Calculated properties

Crystal	Space group	Case	Functional	Remark	Result	measured
WMo3Se2Te6	P3m1	Br substituting for Se (next to 3 W), 1 in 6	MACE-MPA-0 (machine-learned potential)	doubtful: it includes the strain energy of another functional's geometry	substitution energy 0.9 eV	-
AlCu(010) surface	#11	4.1-Å-thick slab	DFT-PBEsol	-	theoretical bandgap 0.0 eV	bulk AlCu (body-centered orthorhombic): band gap 0 eV (metallic, no gap)
zircon-type BTaO₄	-	Si-for-B substitution (SiB), 1 in every 6 substituted	DFT-PBE	doubtful: it includes the strain energy of another functional's geometry	substitution energy 2.0 eV	-
Pt5NiSi3	Amm2	-	DFT-PBEsol	-	formation energy -0.7 eV atom⁻¹	-